Computed values

[BEEF-vdW] Y3Mg5 [Cmmm], neutral Mg vacancy (site 1 of 3), 32 atoms per supercell: DOS within ~0.4 eV of EF = 0.919 states/eV per atom
[r²SCAN+SOC] Sn4GeSi7 [Cm], neutral Sn vacancy (site 4 of 4), 36 atoms per supercell: DOS within ~0.4 eV of EF = 0.100 states/eV per atom
[optB86b-vdW] (110) HfScN2 surface [P4/mmm], 11.2 Å slab: DOS within ~0.2 eV of EF = 0.286 states/eV per atom
[r²SCAN+rVV10] FePd3 [R-3m], (11-20) surface, 8.2 Å film: magnetic moment = 1.05 μB/atom